Calculated properties

1. intermetallic CuAgIn (Pnma, orthorhombic): r²SCAN copper 3d density of states at the Fermi energy per eV per copper atom 0.058, silver 4d density of states at the Fermi energy per eV per silver atom 0.045, indium 5s density of states at the Fermi energy per eV per indium atom 0.097, indium 5p density of states at the Fermi energy per eV per indium atom 0.33